compound & symmetry & system & method & principal ¹³C hyperfine value (smallest in size) [MHz] & principal ¹³C hyperfine value (middle in size) [MHz] & principal ¹³C hyperfine value (largest in size) [MHz] & core-polarization part of the isotropic ¹³C hyperfine coupling [MHz] \\
\hline
4H-silicon carbide & P63mc & Fe atom occupying a Si lattice site (FeSi), 4H polytype, charge 0, spin 2, on the hexagonal site of Si, about Cs symmetry, nucleus: C with 3 Si at 1.85 to 1.86 Å and 1 Fe at 1.98 Å, 1.98 Å from the atom with the most spin & HSE06 & 2.22 & 3.81 & 15.4 & -3.59 \\